RPBE predicts that Cl hopping along the coincidence-site interface of Rh(111) with Si-terminated cubic 3C-SiC(111) (4:3 coincidence cell, rotation angle 30°, SiC strained by 0.7% and 0.7%) (remark: the same calculation in r2SCAN missed its lab check; an idealized interface) has an activation energy including any defect formation (along [-101]) of 2.35 eV and an activation energy including any defect formation (along [1-21]) of 2.35 eV.

LAK on r²SCAN geometries predicts that an O atom (bonded to 3 Ga at 1.89 to 2.07 Å) in amorphous Ga2O3 (defect-free, quenched sample 6) (remark: such values missed their lab check; a learned potential made the glass) has a quadrupole coupling C_Q of ¹⁷O of 4.19 MHz.